Computed values

(010) ordered InP₀.₅Sb₀.₅ surface in Cm, no. 8, 10.9 Å slab by HSE06 => calculated E_g 1.39 eV
Ta3Mo4 in I4/mmm, (101) surface, 9.5 Å film by r2SCAN => calculated E_g 0.00 eV
MgCoO₃ in R3̄, no. 148 by WC => calculated E_g 0.00 eV
(010) K₂CdSbH surface in P2₁/m, no. 11, 9.6 Å slab by AM05 => calculated E_g 1.52 eV
(112̄0) ordered Hf₀.₅Ti₁.₅BiP surface in P3m1, no. 156, 7.3 Å slab by r2SCAN+D3(BJ)+SOC => calculated E_g 0.00 eV
ordered In₀.₂₅Ga₀.₂₅Al₀.₅P in I4̄2m, no. 121 by HSE12 => calculated E_g 2.57 eV
(010) VRuO₃ surface in P1̄, no. 2, 12.7 Å slab by r2SCAN (remark: doubtful) => calculated E_g 0.00 eV
(001) CrAu₈Ag₂ surface in P1̄, no. 2, 7.6 Å slab by PBEsol (remark: not the ground state) => calculated E_g 0.00 eV